{"formula": "gallium arsenide", "case": "Se–H complex (Se_As–H_i), charge +1, spin 1/2, about C3v symmetry, nucleus: As with 4 Ga at 2.42 to 2.46 Å, 3.63 Å from the atom with the most spin, mean of 3 alike", "xc": "HSE06", "remark": "this charge is never the stable one; the isotropic part lacks core polarization; in a test radical the isotropic part was over 25% off the all-electron value", "isotropic ⁷⁵As hyperfine coupling a [MHz]": 17.1, "axial ⁷⁵As hyperfine coupling b (A∥ = a + 2b) [MHz]": 1.80}